Computed values

Q: What does PBEsol give for Ga on the Al site (site 1 of 2) in defect chalcopyrite cadmium aluminum selenide (substituted fraction x = 1/10)?
A: The ΔE_sub is 0.67 eV.

Q: What does r²SCAN give for Zr on the Ca site in Zn4AgCa (F-43m) (substituted fraction x = 1/4) (remark: doubtful)?
A: The ΔE_sub is 0.27 eV.

Task: estimate the r²SCAN result for I on the Se site in GaZrSe (P4/nmm) (substituted fraction x = 1/8).
Answer: ΔE_sub 1.49 eV

Task: estimate the r²SCAN result for Zn on the Al site in Al2Cu5Ni (Fddd) (substituted fraction x = 1/8).
Answer: ΔE_sub 0.68 eV